{"formula": "C15H11NO4S", "sg": "P-1", "xc": "r²SCAN+SOC", "hole-band spin splitting [meV]": 0.00, "valence-band spin-splitting coefficient α [eV Å]": 0.00, "conduction-band spin splitting [meV]": 0.00, "spin-splitting coefficient α for conduction electrons [eV Å]": 0.00}
{"formula": "CsHSO4", "sg": "P21/c", "xc": "r²SCAN+SOC", "hole-band spin splitting [meV]": 0.00, "valence-band spin-splitting coefficient α [eV Å]": 0.00, "conduction-band spin splitting [meV]": 0.00, "spin-splitting coefficient α for conduction electrons [eV Å]": 0.00}